Calculated properties

Compound  Space group  Case  Theory  Remark  Result
cleavage of the Si-N bond in Si(NHSiH₃)(OH)₂-NHSiH₃ (Si3N4 cluster model) by aqueous F⁻ in the presence of NH₄⁺  -  explicit solvation by 3 extra waters, 1 molar etchant in preassociated form, associative channel  ωB97M-V/C-PCM//B3LYP-D4  this method missed its lab check  ΔG of the reactant complex vs. separated reactants (25 °C) 18.1 kJ/mol; Gibbs free energy of the first transition state (Si-F bond formation) relative to the separated reactants at 25 °C 47.8 kJ/mol; relative Gibbs energy of intermediate 1 (adduct, 25 °C, separated reactants = 0) 28.2 kJ/mol; free energy of the hydrogen-transfer transition state TS2 with respect to the isolated reactants at 25 °C 45.1 kJ/mol; Gibbs free energy of the second intermediate (adduct) relative to the separated reactants at 25 °C 16.6 kJ/mol; Gibbs free energy of TS3 (Si-N bond cleavage) relative to the separated reactants at 25 °C 18.6 kJ/mol
gallium zinc oxide (amorphous, 5 Ga per 1 Zn)  -  O atom (bonded to 3 Ga at 1.83 to 1.89 Å) (the lower in coupling of 2 such), defect-free quenched configuration #6  HSE06 on r²SCAN geometries  such values missed their lab check; a learned potential made the glass  ¹⁷O quadrupolar coupling constant C_Q 6.01 MHz
RuAl/Hf₀.₅Zr₀.₅O₂/RuAl capacitor (polar Pca2_1 (001) film, (110) electrodes, short-circuited)  -  8 cation planes thick, ordered alloy, CsCl-type RuAl strained to fit the film, abrupt single-domain model, polarization counted from cubic fluorite, with 1/2 N added for each outermost cation at its top interface, polarized away from the top interface, planes counted from the interface that the polarization points away from  r²SCAN+rVV10  not checked against measurements  mean QTAIM charge of the cations in cation plane 1 2.58 e; mean QTAIM charge of the cations in cation plane 2 2.67 e; mean QTAIM charge of the cations in cation plane 3 2.67 e; mean QTAIM charge of the cations in cation plane 4 2.67 e; mean QTAIM charge of the cations in cation plane 5 2.67 e; mean QTAIM charge of the cations in cation plane 6 2.67 e
the aqueous oxidation of the Si-C bond of Si(OSiH3)(OH)2-CH3 (a cluster model of a low-k organosilicate) by H2O2  -  3 further explicit waters, etchant at 1 mol/L, multistep oxidation  ωB97M-V/C-PCM//B3LYP-D4  this method missed its lab check; probably too high, as this functional overestimates saddles with a long O-O bond  maximum Gibbs energy rise from the reactants or any minimum to a later transition state at 25 °C 172.1 kJ/mol; common logarithm of the transition-state theory (TST) rate per bond per second in 1 molar etchant at 25 °C -17.4
a free-standing (-111) film of 6 cation layers cut from monoclinic (P21/c) Hf0.5Zr0.5O2  -  Hf and Zr in alternate planes, bare, doped with 2 In for Hf and 1 O vacancy per 44 Å² cell, dopants in the second cation layer  one-shot HSE06 on r²SCAN+rVV10 orbitals and geometries  not checked against measurements; includes a move of the O vacancy to the surface; the k-mesh can miss a band edge  ionization energy of the surface near the dopants 6.82 eV; far-side ionization potential (IP) 7.58 eV; electron affinity χ on the dopant side 2.40 eV; electron affinity (EA) at the face farther from the dopants 3.15 eV; calculated bandgap energy (counting any surface states) 4.42 eV
hydroxylated anatase TiO₂(001) at a terminal OH coverage of 4.7 nm⁻²  -  C atom (in C3H8O2Ti; bonded to 3 H and C; one of 2 alike) of the adsorbed product of the step (O)2Ti(OiPr)2* + H2O → (O)2Ti(OH)(OiPr)* + iPrOH (earlier: Ti(OiPr)4 binds at O-H and loses OiPr as iPrOH, then the grafted group loses OiPr as iPrOH to another O-H), adsorbed at a surface density of 0.78 × 10¹⁴ per cm²  r²SCAN ΔSCF on r²SCAN+rVV10 geometries  not checked against measurements; the real surface's full reconstruction is left out; the product may have lower forms  core-level C 1s binding-energy shift (relative to C bonded to 3 H and C in gaseous Ti(OiPr)4) -0.35 eV; initial-state part of the C 1s shift (relative to C bonded to 3 H and C in gaseous Ti(OiPr)4) 0.46 eV; final-state (screening) part of the C 1s shift (relative to C bonded to 3 H and C in gaseous Ti(OiPr)4) -0.81 eV
a-AlF₃  -  ligand transfer F* + AlH(CH3)2 → H* + AlF(CH3)2, which hands H to a top Al atom (originally bonded to 5 F), lateral cell area of 1.39 nm²  rev-vdW-DF2//r²SCAN+rVV10  r2SCAN+rVV10 missed its lab check on barriers; a higher saddle may lie on the way; a more strongly bound state lies off this path; one site of one small amorphous model; the barrier may be largely the molecule's release from another site  largest cumulative energy rise from any state to a later one on the reaction and desorption pathway 1.51 eV
Si-N bond breaking by HF(aq) plus H₃O⁺(aq) in SiBN modeled as a SiF₃-NHBH₂ cluster  -  explicit solvation by 3 extra waters, 1 molar etchant in preassociated form, associative channel  PBE0-D3(BJ)/SMD//B3LYP-D4  this method missed its lab check; in ωB97M-V/SMD it lies below a neighboring minimum, so is no barrier from that side  Gibbs free energy of TS3 (Si-N bond cleavage) relative to the separated reactants at 25 °C 19.7 kJ/mol
α-quartz SiO₂(101̄0) with a vicinal silanol density of 7.6 nm⁻²  -  band of the rock of CH3 bonded to Si (the highest in wavenumber of 3 such; 3 modes per cell) at the reacting site after the step O-H* + SiMe3(NMe2) → O-SiMe3* + HNMe2, lateral cell size 1.3 nm²  PBEsol  not checked against measurements; the product may have lower forms  IR intensity per cell from the dynamic dipole normal to the surface 81 km/mol
a-Ga₂O₃  -  mean spectrum of 8 random O atoms, no defects, quench #8, broadening = 1 eV, energy calibrated to expt. ZnO peak  LAK with a full core hole on r²SCAN geometries  such values missed their lab check; a learned potential made the glass  oxygen K-edge XAS onset (0.25 Mb cross-section threshold) 532.75 eV; centre of gravity of the oxygen K-edge X-ray absorption spectrum over 528–548 eV 538.96 eV; O K-edge XANES peak energy (peak 1 of 2) 534.9 eV; O K-edge XAS peak position (peak 2 of 2) 540.0 eV
(110) surface of germanium with every outermost atom terminated by a single hydrogen atom  -  etch step F2(g) → 2 F (together on the site's own Ge), with the surface's Ge-Ge and Ge-Ge parted, and Ge-Ge formed (the first reaction of F2 near the Ge-H end group's bond of (*Ge)(*GeH)2GeH), periodic slab with a lateral area of 1.36 nm²  r²SCAN+rVV10  this method missed its lab check on barriers; another bond may react more easily; no saddle was found  activation energy Ea referenced to the path's starting point 0.00 eV
an O vacancy near the interface of HfO2/SiO2 on Si0.75Ge0.25(001) strained to Si  -  2.6 Å into the amorphous SiO2 from interface 1, the upper (001) face of Si0.75Ge0.25 against SiO2, total charge 0, reaction: among the atoms of Si-Si + HF, a step that breaks F-H and forms Hf-O, O-Hf, Si-H and Si-F  r²SCAN+rVV10  one path at one site in one model; the reactants have a lower arrangement; not checked against measurements  total-energy change from initial to final state -3.69 eV
Si(100)(2×1) with two Cl atoms per dimer (one on each Si)  -  etch step (*O)2(*SiCl)SiCl + Cl2(g) → (*O)2SiCl2 + *SiCl2 (Cl2 breaking the Si-Si dimer bond; O inserted in two of its back bonds), periodic slab with a lateral area of 1.18 nm²  RPBE//r²SCAN+rVV10  not checked against measurements  pre-reaction adsorption energy (negative = favorable) 0.09 eV; reaction energy from separated reactants to product -1.25 eV
gaseous ZnEt(iBu)  -  name: ethyl(isobutyl)zinc  G0W0@ωB97X-D3(BJ)//ωB97X-D3(BJ)  not checked against measurements  BE of occupied level 8 (levels counted from the highest, degeneracies grouped) 13.7 eV; BE of occupied level 9 (levels counted from the highest, degeneracies grouped) 14.2 eV; BE of occupied level 10 (levels counted from the highest, degeneracies grouped) 14.6 eV; BE of occupied level 11 (levels counted from the highest, degeneracies grouped) 14.8 eV; BE of occupied level 12 (levels counted from the highest, degeneracies grouped) 15.6 eV; BE of occupied level 13 (levels counted from the highest, degeneracies grouped) 16.3 eV
InP (indium(III) phosphide)  -  Cu_In  r²SCAN+rVV10 with HSE06 band edges  this method missed its lab check  lower limit of the stable charge states -2 e
zinc blende AlN with Ca on 25% of the cation sites and Ge on 25% of the cation sites  -  stress-free, one quasi-random Al24Ca12Ge12N48 cell  r²SCAN+rVV10  the same calculation in HSE06 missed its lab check  calculated bandgap energy (counting any defect levels) 1.49 eV
amorphous multicomponent oxide with In, Ga and Zn cations in a mole ratio of 4:1:1  -  O atom (bonded to 3 In and 1 Zn; 3.64 Å from the defect) at an O vacancy (charge +2; the missing O was bonded to 4 In; nearest metals In at 2.2 Å, In at 2.5 Å, In at 2.5 Å, In at 2.6 Å and In at 3.1 Å)  HSE06 on r²SCAN geometries  such values missed their lab check; a learned potential made the glass  ¹⁷O quadrupolar coupling constant C_Q -2.73 MHz
monoclinic zirconium oxide  P2₁/c  C_O–Ti_Zr center, defect charge +1, S = 1/2, O position (3 × Zr, d_avg = 2.09 Å), ~C1 point symmetry  DD-PBE0 on HSE06 geometries  this charge is never the stable one  spin population summed over all C atoms 0.59 electrons; spin population summed over all O atoms 0.25 electrons; spin population summed over all Ti atoms 0.09 electrons; spin population summed over all Zr atoms 0.07 electrons
single cobalt adatom on Cu(100) whose surface layer is a quarter Bi  -  -  transition-state theory on RPBE with r²SCAN+rVV10's prefactor  not checked against measurements; the adatom is metastable, as it's lower once it enters or rearranges the surface; the added element's arrangement is assumed; the prefactor is assumed, and may be tenfold off; only a scale, as the barrier is under 3 kT  Γex per path for adatom exchange with a surface atom at 25 °C 1.8e+11 s⁻¹; Γex per path for adatom exchange with a surface atom at 100 °C 3.3e+11 s⁻¹; Γex per path for adatom exchange with a surface atom at 250 °C 6.3e+11 s⁻¹; Γex per path for adatom exchange with a surface atom at 400 °C 9.1e+11 s⁻¹
one Se atom on free-standing monolayer 1H-MoS2 with O in place of one S of the upper face  -  where it lands from above  r²SCAN+rVV10  within the noise  wavenumber of the guest's 2nd highest vibration in the harmonic approximation (sheet immobilised) 63 cm⁻¹; 3rd highest harmonic wavenumber of the guest with the sheet frozen 56 cm⁻¹
wurtzite AlN  P63mc  Y on Al's site next to Zr on Al's site, charge -1, spin 1, about Cs symmetry, nucleus: Al with 4 N at 1.86 to 1.89 Å, 2.91 Å from the atom with the most spin, mean of 2 alike  HSE06  sensitive to the k-mesh; the isotropic part lacks core polarization  ²⁷Al Fermi contact coupling A_iso 2.22 MHz; ²⁷Al dipolar hyperfine coupling b (A∥ = a_iso + 2b) 0.94 MHz
amorphous multicomponent oxide with In, Ga and Zn cations in a mole ratio of 2:3:1  -  O atom (bonded to 2 In and 2 Ga; to 1 In and 2 Ga without the defect; 2.94 Å from the defect) at interstitial H (charge -1; as H on metal; nearest metals In at 1.7 Å, In at 3.0 Å, Ga at 3.1 Å, Ga at 3.3 Å and Ga at 3.6 Å)  HSE06 on r²SCAN geometries  such values missed their lab check; a learned potential made the glass; usually not the lowest form at this charge; the sign means little, as η is near 1  ¹⁷O quadrupolar coupling constant C_Q 3.09 MHz
TiSi₂ (titanium disilicide)  Fddd  vacancy-mediated K diffusion, Si-substitutional, in a pair with V_Si, axes chosen so that c > b > a, rich limits at Δμi = 0 or zero vacancy formation energy, whichever is reached first, without other compounds  PBEsol on r²SCAN geometries  the same calculation in r2SCAN missed its lab check; diffusion in real samples may be far faster  diffusion activation energy at the equilibrium vacancy concentration under Ti-rich conditions 2.21 eV; diffusion activation energy at the equilibrium vacancy concentration under Si-rich conditions 3.21 eV
clean Ru(0001) single-crystal surface  -  ordered monolayer of the alcohol C10H5F17O (R-OH → RO* + ½ H2, R = 1H,1H,2H,2H-perfluorodecyl), 2.27 molecules per square nanometre, with 1 in the computational cell  optB88-vdW on rev-vdW-DF2 geometries  this kind of calculation missed its lab check; such changes were mostly too negative; noisy by about 0.05 eV  work function change upon coating -0.05 eV